Crystal  Symmetry  Case  Functional  Remark  Result
H₂O₂ adsorbed on GaN(0001) with NH₂ on 3/4 of the top Ga atoms and NH₃ on the remaining 1/4  -  molecularly adsorbed at 0.95 per nm²  rev-vdW-DF2//r²SCAN+rVV10  not checked against measurements; the slab has an unscreened polarization field  adsorption energy (negative if bound) -0.43 eV
reaction MoH2Cp2* → MoHCp2* + H* on Si-terminated tetragonal MoSi2(112) precovered with 3.0 (Cp) per nm²  -  1.65 nm² surface supercell  RPBE//rev-vdW-DF2  the search may have missed a lower arrangement of the layer; the reactant is unbound in this method, so this means little  E_a from the adsorbed reactant 0.91 eV
In-Ga-O in the amorphous phase (In:Ga at. ratio 3:1)  -  In atom (bonded to 5 O; 3.99 Å from the defect) at an O vacancy (charge +2; the missing O was bonded to 3 In; nearest metals In at 2.5 Å, In at 2.6 Å, In at 2.9 Å, Ga at 3.1 Å and In at 3.2 Å)  DFT (r2SCAN)  such values missed their lab check, which had only other elements; a learned potential made the glass; includes a lasting rearrangement of the glass  ¹¹⁵In quadrupolar coupling constant C_Q -329 MHz; quadrupolar asymmetry parameter η_Q 0.59
antiparallel bilayer of H-WTe2 on GaS in AbbA CbC stacking  -  stacking notation starts at the bottom, capitals mark anions, common in-plane lattice imposed on the layers  HSE06 on r²SCAN+rVV10 geometries  not checked against measurements  VBM at K relative to the vacuum level above -5.016 eV; layer 1 contribution to the VBM (layers counted from the bottom) 0.00 %; layer 2 contribution to the VBM (layers counted from the bottom) 100 %; vacuum-aligned CBM at K (top-side vacuum reference) -3.615 eV; projected weight of the lowest-energy conduction band state on layer 1 from the bottom 0.00 %; projected weight of the lowest-energy conduction band state on layer 2 from the bottom 100 %
In-Ga-O in the amorphous phase (In:Ga at. ratio 1:5)  -  Ga atom (bonded to 5 O; 3.85 Å from the defect) at interstitial H (charge -1; as H on metal; nearest metals Ga at 1.6 Å, In at 2.0 Å, In at 3.3 Å, Ga at 3.4 Å and Ga at 3.5 Å)  LAK on r²SCAN geometries  such values missed their lab check; a learned potential made the glass; usually not the lowest form at this charge  C_Q (e²qQ/h) of ⁷¹Ga 17.4 MHz
BP (F-43m) with Sn on 1.56% of the B sites (6.7×10²⁰ cm⁻³)  -  periodic array of neutral dopants, at the undoped r2SCAN lattice, no spin-orbit coupling  LAK on r²SCAN geometries  the same calculation in HSE06 missed its lab check  computed ΔE_g on doping (host-like band edges) -0.085 eV
adsorbed (CH₃)₂NNH₂ on Ru(0001) with preadsorbed CH₂CHCH₂ at 2.9 per nm²  -  1.02 nm² surface supercell  optB88-vdW//rev-vdW-DF2  the same calculation in rev-vdW-DF2 missed its lab check on clean surfaces  adsorption energy E_ads (negative = bound) -1.15 eV; adsorption energy penalty vs. the clean surface (positive = weaker binding) 0.66 eV
Ti_Al at the RuAl(110)/α-quartz SiO₂(0001) coincidence interface with O-terminated SiO₂  -  solute replacing the most open Al atom, one per 1.26 nm², 10:6 surface-cell coincidence, 0° rotation, strain on SiO₂ 1.1% and -1%  DFT (r2SCAN)  not checked against measurements; an idealized interface, with no sites tried inside the SiO2; the partner has distorted; may not be fully relaxed; the host has moments that may be an artifact; the interface was relaxed in a higher electronic state  segregation energy relative to a substitutional site in bulk RuAl (negative = favorable segregation) 0.36 eV
tetragonal IrO₂  P4₂/mnm, tetragonal  Ge replacing O  DFT (r2SCAN)  -  Bader charge on Ge 1.32 e; magnetic moment on the Ge atom 0 μB; trace of the relaxation volume tensor 10.1 Å^3; d_min(Ge-O) 1.88 angstrom; d_min(Ge-Ir) 2.27 angstrom
fluorinated α-Al2O3(0001), with 15.3 F per nm²  -  reaction Al* + 3 F* + 2 CF3COOH(g) → Al vacancy + AlF(CF3COO)2(g) + 2 HF(g) at a top Al atom (originally bonded to 3 O and 3 F), 1.37 nm² cell  r²SCAN+rVV10  this method missed its lab check on which materials etch  net reaction energy per atom removed 4.77 eV
Ga-Zn-O in the amorphous phase (Ga:Zn at. ratio 1:1)  -  O atom (neighbours Ga at 1.83 Å (which has 4 O), Ga at 1.88 Å (4 O), Ga at 1.90 Å (4 O)), defect-free, melt-quenched sample 6, broadened by 1 eV, energy scale aligned to the experimental peak of ZnO  r²SCAN with a full core hole  not checked against measurements; a learned potential made the glass  O K-edge σ_abs at peak 1 of 3 1.03 Mb; peak absorption cross section at the oxygen K edge (2nd peak out of 3) 0.78 Mb; oxygen K-edge X-ray absorption cross section at peak 3 of 3 0.97 Mb
the aqueous oxidation of the Ge-Ge bond of GeH2(OH)-GeH3 (a cluster model of germanium) by H2O2 with NH3  -  3 further explicit waters, etchant at 1 mol/L, its parts already together, one-step oxidation  r²SCAN-D4/SMD//B3LYP-D4  this method missed its lab check; ωB97M-V's barriers for Ge and SiGe are far above those from measured etch rates  ΔG‡ at 25 °C (maximum rise in G from the reactants or any prior minimum) 66.1 kJ mol⁻¹; log10 of the per-bond transition state theory rate in s⁻¹ at 25 °C with 1 M preformed etchant complex 1.2
amorphous 2:3:1 indium-gallium-zinc oxide  -  O atom (neighbours Ga at 1.94 Å (which has 4 O), Ga at 2.00 Å (4 O), In at 2.16 Å (6 O), In at 2.52 Å (6 O); 1.98 Å from the defect) at an O vacancy (charge 0; the missing O was bonded to 1 In and 2 Ga; nearest metals In at 1.6 Å, Ga at 1.8 Å, Ga at 2.1 Å, In at 2.9 Å and In at 3.6 Å)  r²SCAN with a full core hole  such values missed their lab check; a learned potential made the glass  shift in the O K-edge absorption threshold with respect to the same atom without the defect 0.05 eV; E_centroid(with defect) − E_centroid(without defect) for the same atom's O K-edge absorption 0.09 eV
cubic Mo₃Si  Pm3̄n, cubic  La replacing Si  optB86b-vdW on r²SCAN geometries  not checked against measurements  solution energy of La relative to bulk La and bulk Si 6.05 eV
GeH₄ oxidative addition at Rh(Me-amd)(CO)₂ forming RhH(Me-amd)(GeH₃)(CO)₂ in the gas phase  -  Me-amd: N,N'-dimethylacetamidinate  PW6B95-D3(BJ)//ωB97X-D3(BJ)  the same calculation in ωB97M-V missed its lab check on activation energies  activation enthalpy at 298 K relative to the separated reactants on the singlet surface 44.4 kJ mol⁻¹
O atom in an interstitial position near the boundary between monoclinic HfO₂(001) and amorphous SiO₂  -  within amorphous SiO₂, 5.5 Å off interface 1, attached to 1 O in charge state q = +2, to 2 Si in charge state q = -2  hybrid DFT (HSE06)  one site in one model; includes a wider rearrangement of the stack; the defect moves or rebonds away from this site; its depth differs with its charge; this method missed its lab check  U_eff = E(q+1) + E(q−1) − 2E(q) at q = +1 -0.84 eV; U_eff = E(q+1) + E(q−1) − 2E(q) at q = 0 1.75 eV
PbF₂(111) in the β phase  -  reaction Pb* + 2 F* + TMEDA(g) → Pb vacancy + PbF2(TMEDA)(g) (TMEDA = tetramethylethylenediamine) at a top Pb atom (originally bonded to 7 F), surface unit cell of 1.35 nm²  r²SCAN+rVV10  not checked against measurements; the vacancy's form may be peculiar to r2SCAN+rVV10  net reaction energy per atom removed 1.36 eV
hexagonal AlTa₂C  P6₃/mmc, hexagonal  La replacing Ta  optB86b-vdW on r²SCAN geometries  not checked against measurements  solution energy of La relative to bulk La and bulk Ta 3.03 eV
the reaction Ir(C2H4)2(Cp)* → Ir(C2H4)2* + (Cp)* on Si-terminated IrSi(011) (axes b < a < c)  -  -  RPBE//rev-vdW-DF2  the barrier may be far too high, as the path may not begin at the reactant's lowest pose; DFT didn't follow the whole path  apparent activation energy relative to the gas-phase reactant 0.75 eV
(CH₃)₂NNH₂(ad) → CH₃N(CH₂)NH₂(ad) + H(ad) on Cp/Ir(111) (Cp precoverage 1.9 × 10¹⁴ cm⁻²)  -  1.61 nm² surface supercell  rev-vdW-DF2  this method missed its lab check on clean surfaces' barriers; the layer has a lower arrangement that the search missed; any barrier to entering the layer is left out  apparent activation energy relative to the gas-phase reactant -0.57 eV
cubic In₂O₃  -  B replacing O, relaxed off-site B, interstitial–vacancy-like configuration, defect charge +5, excluding scattering by free electrons and holes  PBEsol (partly with r²SCAN force constants) + T-matrix and Boltzmann transport  the same calculation in r2SCAN missed its lab check on dopants that give free carriers; the defect's scattering is probably a little low; rough, as it's largely extrapolated to long waves  lattice part of the thermal conductivity at 300 K with 1 × 10²¹ defects per cm³ 3.94 W/mK
amorphous 10:1:1 indium-gallium-zinc oxide  -  O atom (bonded to 4 In at 2.10 to 2.28 Å), no defects, quench #7  DFT (r2SCAN)  such values missed their lab check; a learned potential made the glass  electric quadrupole coupling constant C_Q of the O-17 nucleus 1.66 MHz; quadrupolar asymmetry parameter η_Q 0.09
monoclinic Ga₂O₃  -  pair made of Li replacing Ga and Be replacing Ga, charge 0, spin 1/2, on the Ga site with 4 O at a mean 1.84 Å and the Ga site with 4 O at a mean 1.84 Å, about C1 symmetry, nucleus: Ga with 6 O at 1.94 to 2.09 Å, 3.23 Å from the atom with the most spin  PBEsol on HSE06 geometries  the isotropic part lacks core polarization  gallium-69 contact hyperfine constant -20.5 MHz; dipolar hyperfine coupling T(⁶⁹Ga) (A∥ = A_iso + 2T) 0.33 MHz
α-cristobalite SiO2(101) with 4.9 single silanols per nm²  -  band of the bend of OH bonded to Hf and Si (mixed with the Si-O stretch of OH bonded to Si; bend of OH bonded to Si; 2 modes per cell) at the reacting site before the step Hf-O-H* + SiH3(NiPr2) → Hf-O-SiH3* + HNiPr2 (earlier: HfCl4 binds at O-H and loses Cl as HCl, then H2O replaces the grafted group's Cl with OH, releasing HCl (three times)), 1.6 nm² cell  DFT (PBEsol)  not checked against measurements; rough, from few k-points  infrared intensity per cell, sum of the two in-plane polarizations 430 km/mol